Computed values

| compound | space group | method | result |
|---|---|---|---|
| orthorhombic Cs$_{2}$LiInBi$_{2}$ | Ibam | r2SCAN+rVV10 | hole mass (along a) 0.30 m_e; hole mass (along c) 0.46 m_e; hole mass (along b) 2.6 m_e |
| cubic Sr$_{4}$MnFe$_{3}$O$_{12}$ | Im$\bar{3}$m | r2SCAN+U | interband ε2 (0.5 eV) 20; interband ε2 (0.75 eV) 10; interband ε2 (1 eV) 5.1; interband ε2 (1.25 eV) 4.2; interband ε2 (1.5 eV) 4.5; interband ε2 (2 eV) 4.0 |
| La2Pt3Al5 | Cmc21 | r²SCAN | electrons per atom (filled shells, La 5d) 2.4; band centre from the Fermi level (filled shells, La 5d) -2.78 eV; electrons per atom (filled shells, La 4f) 0.2; band centre from the Fermi level (filled shells, La 4f) -2.08 eV; electrons per atom (filled shells, Pt 5d) 9.0; band centre from the Fermi level (filled shells, Pt 5d) -3.87 eV |
| tetragonal CrMnCo$_{2}$ | I4/mmm | r²SCAN | net moment 0.00 μB/atom |
| GaPSeS3 | P1 | r²SCAN | electrons per atom (filled shells, Ga 4s) 1.0; band centre from the valence band top (filled shells, Ga 4s) -7.50 eV; electrons per atom (filled shells, Ga 4p) 1.7; electrons per atom (filled shells, P 3p) 2.9; electrons per atom (filled shells, Se 4p) 4.3; band centre from the valence band top (filled shells, Se 4p) -2.05 eV |
| RbFeRuCl6 | C2 | r2SCAN+U+rVV10 shifted to the HSE06 gap | computed onset above band gap 0.14 eV; onset of direct absorption at 10 per μm 3.26 eV; direct absorption at 589 nm 0.00 per μm; efficiency of an ideal solar cell 0.5 μm thick by direct absorption 12.0 % |
| orthorhombic Hf$_{3}$RhCu$_{2}$ | Cmmm | r²SCAN | bulk modulus 155 GPa |
| hexagonal RbLuSe$_{2}$ | P6$_{3}$/mmc | r2SCAN+rVV10 | nearest neighbours (Lu–Se) 2.82 Å; nearest neighbours (Rb–Se) 3.38 Å |
| monoclinic Ba$_{2}$CoCl$_{6}$ | P2$_{1}$/c | r2SCAN+U+rVV10 | hole mass (along b) 1.5 m_e; hole mass (at 25° from [101]) 17 m_e; hole mass (at 10° from [10−1]) 32 m_e |
| rhombohedral Sc$_{2}$GeAs | R$\bar{3}$m | r²SCAN | mean Bader basin volume (Sc) 11.4 Å³; mean Bader basin volume (Ge) 30.8 Å³; mean Bader basin volume (As) 29.2 Å³ |
| hexagonal Nb$_{4}$InC$_{2}$Se | P$\bar{6}$m2 | r²SCAN | plasma frequency 4.39 eV; rms Fermi velocity 5.39 ×10⁵ m/s; resistivity times mean free path 14.6 ×10⁻¹⁶ Ω m²; lowest plasma frequency 2.28 eV; highest plasma frequency 5.13 eV; resistivity times mean free path along best axis 11.1 ×10⁻¹⁶ Ω m² |
| rhombohedral SrCaAsBr | R3m | r2SCAN+rVV10 | energy of formation -1.82 eV/atom |
| Y2RuSi2 | P4/mbm | r²SCAN | colour CIELAB (L*) 72; colour CIELAB (a*) -1; colour CIELAB (b*) -2; colour CIELAB (C*) 3 |
| hexagonal EuCu$_{2}$Ga$_{3}$ | P6/mmm | r²SCAN | absorption of a small sphere in water (400 to 700 nm) 16 μm²/μm³; absorption of a small sphere in water (700 to 1350 nm) 4.7 μm²/μm³ |
| monoclinic Fr$_{5}$KH$_{6}$ | C2/m | r2SCAN + spin-orbit coupling | valence spin splitting 0.00 meV; valence spin splitting coefficient α 0.00 eV Å; conduction spin splitting 0.00 meV; conduction spin splitting coefficient α 0.00 eV Å |
| triclinic AlSb$_{2}$Se$_{2}$Cl$_{4}$ | P$\bar{1}$ | r2SCAN+rVV10 | elastic constant (C24) 2.0 GPa; elastic constant (C25) -1.1 GPa; elastic constant (C26) -0.9 GPa; elastic constant (C34) -7.8 GPa; elastic constant (C35) 0.2 GPa; elastic constant (C36) 3.2 GPa |
| monoclinic CaZr$_{4}$S$_{8}$ | C2/m | r²SCAN | interband ε2 (0.5 eV) 2.1; interband ε2 (0.75 eV) 1.0; interband ε2 (1 eV) 0.42; interband ε2 (1.25 eV) 0.16; interband ε2 (1.5 eV) 0.17; interband ε2 (2 eV) 0.18 |
| Er5Ni2In4 | Pbam | r²SCAN | field gradient Vzz (Ni) 5.32 ×10²¹ V/m²; field gradient's asymmetry (Ni) 0.37; quadrupole coupling size (Ni) 20.9 MHz; highest NQR line (Ni) 10.7 MHz |
| hexagonal DyGa$_{3}$ | P6$_{3}$/mmc | r²SCAN | electrons per atom (filled shells, Dy 5d) 2.4; band centre from the Fermi level (filled shells, Dy 5d) -2.67 eV; electrons per atom (filled shells, Ga 4s) 1.1; band centre from the Fermi level (filled shells, Ga 4s) -6.28 eV; electrons per atom (filled shells, Ga 4p) 2.0; band centre from the Fermi level (filled shells, Ga 4p) -3.49 eV |
| Pt6InGa | P4/mmm | r²SCAN | electrons per atom (filled shells, Pt 5d) 8.9; band centre from the Fermi level (filled shells, Pt 5d) -3.28 eV; electrons per atom (filled shells, In 5s) 1.2; band centre from the Fermi level (filled shells, In 5s) -6.34 eV; electrons per atom (filled shells, In 5p) 2.1; band centre from the Fermi level (filled shells, In 5p) -4.74 eV |
| cubic Cd$_{4}$Al$_{6}$O$_{12}$Se | I$\bar{4}$3m | r²SCAN | shear modulus 34.1 GPa; Young's modulus 92.6 GPa; Poisson ratio 0.36; density 4.16 g/cm³; hydrostatic bulk modulus 108 GPa; universal anisotropy index 0.25 |
| tetragonal In$_{5}$SnBi | P4/mmm | r²SCAN | electrons per atom (filled shells, In 5s) 1.3; band centre from the Fermi level (filled shells, In 5s) -4.64 eV; electrons per atom (filled shells, In 5p) 1.7; band centre from the Fermi level (filled shells, In 5p) -3.60 eV; electrons per atom (filled shells, Sn 5s) 1.6; band centre from the Fermi level (filled shells, Sn 5s) -6.55 eV |
| monoclinic Ca$_{5}$Al$_{2}$Sn$_{5}$ | C2/m | r²SCAN | interband ε2 (0.5 eV) 37; interband ε2 (0.75 eV) 42; interband ε2 (1 eV) 30; interband ε2 (1.25 eV) 25; interband ε2 (1.5 eV) 24; interband ε2 (2 eV) 22 |
| orthorhombic Ti$_{8}$MnAl$_{2}$ | Immm | r²SCAN | elastic constant (C11) 228 GPa; elastic constant (C12) 57.8 GPa; elastic constant (C13) 63.5 GPa; elastic constant (C22) 198 GPa; elastic constant (C23) 67.0 GPa; elastic constant (C33) 201 GPa |
| Mg5CuZn4 | P4/mmm | r²SCAN | states at the Fermi level 0.31 per eV per atom |
| rhombohedral CuAsBr | R$\bar{3}$m | r2SCAN+rVV10 | quadrupole coupling size (As) 122 MHz; highest NQR line (As) 60.9 MHz; field gradient Vzz (Br) -5.34 ×10²¹ V/m²; field gradient's asymmetry (Br) 0.00; quadrupole coupling size (Br) 39.8 MHz; highest NQR line (Br) 19.9 MHz |
| monoclinic NaZnUN$_{3}$ | P2$_{1}$/m | r²SCAN | distance to the next valence band 0.49 eV |
| orthorhombic Ag$_{3}$At$_{2}$Cl | Imm2 | r2SCAN+rVV10 | electron density of states mass 0.14 m_e; effective density of conduction states at 300 K 1.3e+18 per cm³; distance to the next conduction band 2.30 eV; hole mass 0.60 m_e; hole density of states mass 0.79 m_e; effective density of valence states at 300 K 1.7e+19 per cm³ |
| rhombohedral BaSr$_{2}$ | R$\bar{3}$m | r²SCAN | energy of formation -0.01 eV/atom |
| tetragonal Ba$_{2}$OSe | P4/nmm | r2SCAN+rVV10 | volume 29.1 Å³/atom |
| monoclinic Li$_{4}$TiTcO$_{6}$ | C2 | r²SCAN | hole mass (along a) 8.5 m_e; hole mass (along b) 11 m_e |
| monoclinic BiVO$_{3}$ | P2$_{1}$/c | r2SCAN+U | energy of formation -1.93 eV/atom |